Computed values

interstitial O2 in low-density a-InGaZnO4 (5.53 g/cm³), void-adjacent site where it sits as triplet O2 in charge state 0, neither O bonded to a metal; DD-PBE0 (remark: a learned potential made the glass; not checked against measurements, and a related check on crystals missed; one site in one model; includes a lasting rearrangement of the glass); E_c − ε(0/-) 0.94 eV; E_c − ε(-/2-) 1.07 eV